Computed values

isolated slab with 8 metal-atom layers built from bulk ferroelectric Pca21 Hf0.5Zr0.5O2 in the (011) orientation, polar axis c, Hf and Zr in alternate planes, with 2 H2O taken up on each face and 1 × (H⁺ taken off on the positive face and H⁺ added on the negative face) per 37 Å² cell; r2SCAN on r2SCAN+rVV10 geometries (remark: not checked against measurements; the bare film is only metastable); H2O adsorption energy per cell relative to the bare film (negative = favorable) -7.010 eV
a free-standing (101) film of 8 cation layers cut from polar orthorhombic (Pca21) HfO2, polar axis c, with 1 × (O replaced by N on the positive face and H⁺ added on the negative face) per 36 Å² cell; LDA on r2SCAN+rVV10 geometries (remark: not checked against measurements; the bare film is only metastable); reaction energy per pair of surface charges added to the bare film, consuming NH3 and releasing H2O (negative = favorable) -0.036 eV